Computed values

- adsorbate-free anatase TiO2(101), ligand transfer O* + NbF5 → O-NbF4* + F*, which hands F to a top Ti atom (originally bonded to 5 O), 1.55 nm² cell: HSE06-D3(BJ)//r²SCAN+rVV10 (remark: not checked against measurements; a higher saddle may lie on the way) activation energy E_a, referenced to the adsorbed state 0.37 eV, ΔE_TS (relative to the separated reactants) -1.66 eV, reverse activation energy 0.22 eV
- nickel [Fm-3m, #225], in shear on (111) along [11-2], other stresses relaxed: RPBE (remark: the same calculation in PBEsol missed its lab check) theoretical shear strength at the first true-stress peak 4.95 GPa
- monoclinic gallium oxide, Ca_Ga, octahedral Ga site, charge -1, no free-carrier scattering, averaged over directions: r²SCAN + T-matrix and Boltzmann transport (remark: this method missed its lab check on dopants that give free carriers; the defect's scattering is probably a little low) 300 K lattice thermal conductivity at a defect density of 1E17 cm-3 18.7 W/m·K, lattice thermal conductivity (LTC) with 1 × 10^18 defects/cm^3 at T = 300 K 18.7 W/m·K, κ_L at 300 K with 1 × 10¹⁹ defects/cm³ 18.5 W/m·K, lattice heat conductivity for 1 × 10²⁰ defects per cubic centimetre at 300 K 16.6 W/m·K, κ_lat(300 K) at a defect concentration of 1×10²¹ cm⁻³ 10.5 W/m·K
- 2H-aluminum nitride, Na_Al, charge -2, no free-carrier scattering, 1e20 defects/cm³: r²SCAN + T-matrix and Boltzmann transport (remark: this method missed its lab check on dopants that give free carriers; the defect's scattering is probably a little low) avg. phonon-defect relaxation rate 1/τ_def (f = 2 THz) 0.50 ns⁻¹, avg. phonon-defect relaxation rate 1/τ_def (f = 3 THz) 2.8 ns⁻¹, avg. phonon-defect relaxation rate 1/τ_def (f = 4 THz) 12 ns⁻¹, avg. phonon-defect relaxation rate 1/τ_def (f = 6 THz) 180 ns⁻¹, avg. phonon-defect relaxation rate 1/τ_def (f = 8 THz) 110 ns⁻¹, avg. phonon-defect relaxation rate 1/τ_def (f = 12 THz) 100 ns⁻¹